Calculations on YTiO [P4/nmm, tetragonal] with rVV10 yield a formation energy of -2.01 eV per atom.
Calculations on BaSr2CaSe2S2 [P2/m, monoclinic] with AM05 yield a formation energy of -2.00 eV per atom.